DFT results

[r²SCAN] Ca-Mg-Pt-Al compound Ca₂MgPt₃Al₄ (P4̄m2): formation energy from the elements = -0.9 eV/atom